{"compound": "BiTe2Br4", "space_group": "P-1", "system": "Se_Te (site 2 of 2), sublattice concentration 1/8", "method": "PBEsol+D3(BJ)", "remark": "doubtful: it includes the strain energy of another functional's geometry", "substitution energy [eV]": 0.01}
{"compound": "PdBa2Ge", "system": "thin (11-20)-oriented layer, thickness t ≈ 9 Å (ordered-cell indices), Pt substitution at the outermost Pd sites", "method": "DFT-PBEsol", "mean distance to the nearest neighbour [Å]": 2.825, "height between the outermost atoms [Å]": 6.877, "distance from a replaced site to the nearest atom of the rest of the film [Å]": 2.492}